Q: What does r2SCAN+rVV10 give for the reaction Si2H6(g) → Si2H5* + H* (dissociative adsorption; Si2H5 goes to the C atom and H to the Si atom) at the two atoms of one dimer (bare Si and bare C) on clean (001) surface of silicon with 2×1 periodicity (slab model with a 2.36 nm² lateral cell)?
A: The bond distance of the new Si-C bond in the product state is 1.89 Å and the bond distance of the new H-Si bond in the product state is 1.49 Å.